Computed values

According to OFR2, CLiNO [R3m, #160] (remark: doubtful) has a direction-averaged hole mass mh (harmonic mean) of 1.990 m_0.
According to PBEsol, CoCu₂GeTe₄ [I-42m, #121] (remark: not the ground state) has a net magnetization of 0.20 μB/atom.
According to HSE06, Np (neptunium) [P4/nmm, #129] (biaxial ε∥ = +3%, (001) plane) has a D(E) averaged from about 0.2 eV below to about 0.2 eV above EF of 1.364 states/eV per atom, a Fermi-surface average of vF of 2.655 10⁵ m/s, a total energy per atom referenced to zero strain of 63.49 meV atom⁻¹ and an average of the two in-plane principal stresses (tension taken as positive) of 16.68 GPa.
According to r²SCAN, V2Pd3Pt3 [Fmmm] has a polycrystalline shear wave velocity of 2.654 km s⁻¹ and an elastic-constant Debye temperature TD of 360.5 K.